Simulation summary

platinum palladium silicide Pt₃PdSi₄ (Pm), nickel-for-platinum substitution (site 3 of 3), 16.7% Ni-doped, at a (010) biaxial strain of +1% (ordered structure's axes); PBEsol; DOS within ~0.4 eV of EF 0.273 states/eV per atom
rhombohedral dibismuth tritelluride (R-3m), 2D slab, number of layers: 1; PBEsol+D3(BJ); ionization energy 5.4 eV [experiment: Bi2Te3 (R-3m): ionisation energy = 5.3 eV (photoemission threshold)]
AlB2-type titanium diboride (P6/mmm), neutral oxygen interstitial, 24-atom host supercell; vdW-DF-C09; DOS within ~0.4 eV of EF 0.186 states/eV per atom
(110) intermetallic Ti₂PdZn surface (P4/mmm), 9.0 Å slab; PBEsol; specific surface energy 1.8 J/m^2
(10-10) intermetallic CoPd surface (R-3m), 6.1 Å slab; PET-OMat-S (machine-learned potential); specific surface energy 1.6 J/m^2
cobalt nickel boride CoNiB₂ (Amm2); PBE; DOS within ~0.2 eV of EF 0.528 states/eV per atom; mean magnitude of the group velocity on the Fermi surface 3.220 10⁵ m/s
Zn3GeO4 (R3m), neutral Zn vacancy (site 1 of 3), 32-atom cell; rev-vdW-DF2 (remark: doubtful: the cells may differ in a second way, such as a distortion that only some of them made, so their differences needn't come from the stated change); displacement d_max of the most displaced host atom 1.809 angstrom
ClINiO₈ (R3), 2D slab, number of layers: 1; r2SCAN+rVV10 (remark: doubtful); CBM depth below vacuum 6.5 eV